Calculated properties

[rev-vdW-DF2//r²SCAN+rVV10] SiHCl3 adsorbed on Ge(100)-(2×1), with one OH and one H on each dimer, and every OH on the same side of the row, coverage 0.78 per nm², reacted: split into SiOHCl3 (with OH from the surface, unbound) and H (on Ge), 1 Si-H bond opened (remark: not checked against measurements; other products may be lower): adsorption energy with surface reaction, referenced to the gas-phase molecule (exothermic negative) = -1.47 eV
[HSE06-D3//r²SCAN+rVV10] Hf(NEtMe)4 adsorbed on Si0.5Ge0.5(100), with OH on each dimer's Si and H on its Ge, on alternate sides of the row, coverage 0.41 per nm², reacted: HfC12H33N4 (with H from the surface, on O) (remark: not checked against measurements; one random arrangement of the alloy; other products may be lower): adsorption energy with surface reaction, referenced to the gas-phase molecule (exothermic negative) = -2.39 eV
[HSE06-D3//r²SCAN+rVV10] Si2Cl6 on a fluorinated rutile TiO2(110) slab with 5.2 terminal and 5.2 bridging F per square nanometre, coverage 0.87 per nm², reacted: split into 2 × SiFCl3 (with F from the surface, unbound), 1 Si-Si bond opened (remark: not checked against measurements; electrons probably enter the slab's conduction band, so it's sensitive to the cell and method; depends on the slab's thickness; the surface is metastable, as it has a lower form; other products may be lower): adsorption energy with surface reaction, referenced to the gas-phase molecule (exothermic negative) = -2.45 eV
[r²SCAN+rVV10] SiH(NMe2)3 adsorbed on fluorinated bixbyite In2O3(111), with 3.4 bridging F per nm², coverage 0.56 per nm², reacted: split into SiC6H18N3F (with F from the surface, unbound) and H (on O), 1 Si-H bond opened (remark: not checked against measurements; electrons probably enter the slab's conduction band, so it's sensitive to the cell and method; other products may be lower): adsorption energy with surface reaction, referenced to the gas-phase molecule (exothermic negative) = -2.09 eV
[HSE06-D3//r²SCAN+rVV10] HBr adsorbed on a bare InAs(110) slab, coverage 0.64 per nm², reacted: split into Br (on In) and H (on As), 1 Br-H bond opened (remark: the same calculation in r2SCAN+rVV10 missed its lab check; other products may be lower): adsorption energy with surface reaction, referenced to the gas-phase molecule (exothermic negative) = -1.33 eV
[RPBE-D3//r²SCAN+rVV10] HBr adsorbed on α-cristobalite SiO2(101) with 4.9 NH2 per nm², coverage 0.61 per nm², reacted: split into Br (unbound) and H (on N), 1 Br-H bond opened (remark: not checked against measurements; the surface is metastable, as it has a lower form; other products may be lower): adsorption energy with surface reaction, referenced to the gas-phase molecule (exothermic negative) = -0.88 eV
[rev-vdW-DF2//r²SCAN+rVV10] clean beta-phase Si3N4(0001) substrate after B2H6 adsorption, coverage 0.67 per nm², reacted: split into B2H5 (on N and Si) and H (on Si), 2 B-H bonds opened (remark: not checked against measurements; the surface is metastable, as it has a lower form; other products may be lower): adsorption energy with surface reaction, referenced to the gas-phase molecule (exothermic negative) = -3.88 eV
[r²SCAN+rVV10] SiMe2Cl2 adsorbed on bare monoclinic HfO2(-111), coverage 0.76 per nm², reacted: split into SiC2H6Cl (on Hf and O) and Cl (on Hf), 1 Si-Cl bond opened (remark: not checked against measurements; other products may be lower): adsorption energy with surface reaction, referenced to the gas-phase molecule (exothermic negative) = -2.85 eV
[r²SCAN+rVV10] OH adsorbed on GaAs(110), with one OH on each top Ga and one H on each top As, coverage 0.74 per nm², reacted: OH2 (with H from the surface, unbound) (remark: not checked against measurements; the surface is metastable, as it has a lower form; other products may be lower): adsorption energy with surface reaction, referenced to the gas-phase molecule (exothermic negative) = -2.74 eV
[r²SCAN+rVV10] CF2/m-ZrO2(001) (clean surface), coverage 0.93 per nm², reacted: split into CF (on O and Zr) and F (on Zr), 1 C-F bond opened (remark: not checked against measurements; the surface is metastable, as it has a lower form; other products may be lower): adsorption energy with surface reaction, referenced to the gas-phase molecule (exothermic negative) = -4.41 eV
[r²SCAN+rVV10] AsH3 adsorbed on the bare (111) facet of Ni, coverage 1.20 per nm², reacted: split into As (on Ni) and 3 × H (on Ni), 3 As-H bonds opened (remark: this method missed its lab check; other products may be lower): adsorption energy with surface reaction, referenced to the gas-phase molecule (exothermic negative) = -3.69 eV
[ωB97M-V//r²SCAN+rVV10] Hf(NMe2)4 adsorbed on bare tetragonal SrTiO3(001), TiO2-ended, coverage 0.83 per nm², reacted: split into HfC6H18N3 (on O and Ti) and C2H6N (on Ti), 1 Hf-N bond opened (remark: not checked against measurements; the real surface's reconstruction is left out; other products may be lower): adsorption energy with surface reaction, referenced to the gas-phase molecule (exothermic negative) = -5.82 eV
[rev-vdW-DF2//r²SCAN+rVV10] InMe3 adsorbed on bare 4H-SiC(11-20), coverage 0.93 per nm², reacted: split into InCH3 (on C and Si), CH3 (on Si) and CH3 (on C), 2 In-C bonds opened (remark: the same calculation in r2SCAN+rVV10 missed its lab check; other products may be lower): adsorption energy with surface reaction, referenced to the gas-phase molecule (exothermic negative) = -5.07 eV
[vdW-DF2] MoO2Cl2 adsorbed on bare Cu(110), coverage 0.93 per nm², reacted: split into MoO2Cl (on Cu) and Cl (on Cu), 1 Mo-Cl bond opened (remark: the same calculation in r2SCAN+rVV10 missed its lab check; other products may be lower): adsorption energy with surface reaction, referenced to the gas-phase molecule (exothermic negative) = -1.45 eV
[vdW-DF2] PH3 adsorbed on a bare RuO2(110) slab, coverage 0.85 per nm², reacted: split into PH2 (on O and Ru) and H (on Ru), 1 P-H bond opened (remark: the same calculation in r2SCAN+rVV10 missed its lab check; other products may be lower): adsorption energy with surface reaction, referenced to the gas-phase molecule (exothermic negative) = -1.32 eV
[rev-vdW-DF2//r²SCAN+rVV10] NH2 adsorbed on InP(100)-(2×2), ending in P dimers with one H each, coverage 0.72 per nm², reacted: NH3 (with H from the surface, unbound) (remark: not checked against measurements; other products may be lower): adsorption energy with surface reaction, referenced to the gas-phase molecule (exothermic negative) = -2.10 eV